Na2HfCl6 (space group P2_1/c, #14)
functional: r2SCAN+rVV10
volume per atom: 24.2 Å3/atom

NaSH (space group P2_1/m, #11), gap: G0W0, wavelength: 589, thickness: 500
functional: r2SCAN with independent particles and G0W0's gap, at long wavelengths
long-wavelength refractive index (IPA): 1.71
zero-frequency birefringence at the independent-particle level: 0.026

CsCuCl3 (space group P6_3, #173)
functional: r2SCAN+rVV10
ΔEf: -1.37 eV atom⁻¹

Tl4OBr2 (space group C2/m, #12)
functional: r2SCAN+rVV10
theoretical density: 8.36 g/cm3
E_hull (compound itself excluded from the hull): 101 meV per atom
cohesive energy per atom: 2.91 eV atom⁻¹

V2OCl2 (space group I4/mmm, #139)
functional: r2SCAN
ΔEf: -1.71 eV atom⁻¹

Mn3Se4 (space group C2/m, #12)
functional: r2SCAN
maximum local magnetic moment: 4.23 μB
μ_0M_s: 1.02 T
absolute value of the spin polarization at EF: 100 %
lowest energy among non-FM spin configurations, referenced to FM: 17 meV per magnetic atom

MnBeAs (space group P4/nmm, #129)
functional: r2SCAN+rVV10
magnetic moment per atom: 1.37 μ_B/atom

TlLuHgSe3 (space group P-1)
functional: r2SCAN with spin-orbit coupling
r2SCAN+SOC band gap: 1.39 eV

Ba2Ru2O7 (space group C2, #5)
functional: a study of an altermagnet's splitting in HSE06 (with r2SCAN's k-mesh correction)
average altermagnetic splitting ⟨ΔE⟩ from HSE06: 0.045 eV

AgPbCu2Pd3O8 (space group C2/m, #12)
functional: r2SCAN
theoretical density: 6.80 g/cm3
E_hull (compound itself excluded from the hull): 17 meV per atom
cohesive energy per atom: 3.92 eV atom⁻¹

TlNi4S4 (space group Cmmm, #65)
functional: PBE
theoretical density: 5.11 g/cm3
E_hull (compound itself excluded from the hull): 50 meV per atom
cohesive energy per atom: 4.03 eV atom⁻¹
electronic DOS g(EF): 1.04 per eV per atom

Cs2KYBr6 (space group P2_1/c, #14)
functional: r2SCAN+rVV10
theoretical density: 3.91 g/cm3
E_hull (compound itself excluded from the hull): 14 meV per atom
cohesive energy per atom: 3.69 eV atom⁻¹

MnSn2 (space group I4/mcm, #140)
functional: r2SCAN+rVV10
ΔEf: -0.04 eV atom⁻¹
measured: formation enthalpy = -27.4 kJ/mol, or -0.0947 eV/atom (tetragonal, 298 K)

RbRuF6 (space group R-3)
functional: r2SCAN+rVV10
volume per atom: 14.9 Å3/atom

I (space group Pnma, #62)
functional: r2SCAN+rVV10
ΔEf: 0.00 eV atom⁻¹

Pb2IBrF2 (space group P4mm)
functional: r2SCAN+rVV10
theoretical bandgap energy: 2.47 eV